Computed values

amorphous Ga-Zn oxide (Ga:Zn = 5:1), Ga atom (bonded to 4 O; 2.88 Å from the defect) at an O vacancy holding one H (charge +1; as H on metal; the missing O was bonded to 2 Ga and 1 Zn; nearest metals Ga at 2.0 Å, Ga at 2.0 Å, Zn at 2.6 Å, Ga at 3.1 Å and Ga at 3.3 Å) by HSE06 on r2SCAN geometries (remark: such values missed their lab check; a learned potential made the glass) -> C_Q(⁷¹Ga) 17.4 MHz